Simulation summary

At the r²SCAN+U level, MnNaF4 (C2/c, No. 15) shows a formation energy of -2.90 eV/atom.
At the r²SCAN+U level, OsCrO4 (P2_12_12, No. 18) shows a formation energy of -1.71 eV/atom.
At the r²SCAN level, Ti2Ge3O10 (Cm) shows a formation energy of -2.39 eV/atom.
According to HSEsol, Cs3RbBr4 (Pm-3m) has a formation energy of -1.92 eV/atom.